Calculations on diffusion of the interstitial H along the coincidence interface of Al-terminated θ-CuAl2(001) with TiN(001) (matched at 1:4 surface cells, rotated by 0°, TiN strained by 0.3% and 0.3%) with DFT (PBEsol) (remark: the same calculation in r2SCAN missed its lab check; an idealized interface) yield an energy of the defect at the boundary minus that of the same defect in bulk CuAl2 of -0.47 eV. Calculations on diffusion of the pair of substitutional Si and a vacancy on Al sites along the (101)[010] symmetric tilt grain boundary in θ-CuAl2 with r2SCAN meta-GGA (remark: not checked against measurements; a lower structure of the clean boundary exists) yield an energy of the defect at the boundary minus that of the same defect in bulk CuAl2 of -0.53 eV.